DFT results

Al3GaP4 (P-43m) / HSE06+D3(BJ) (remark: doubtful: it includes the strain energy of another functional's geometry) / energy of mixing from AlP and GaP in the F-43m structure: 2.153 meV/atom